Calculated properties

- SnMnSr₂Cl₈ in P2/m, no. 10: r²SCAN+U+rVV10 nearest neighbours (Mn–Cl) 2.56 Å, nearest neighbours (Sn–Cl) 2.78 Å, nearest neighbours (Sr–Cl) 2.85 Å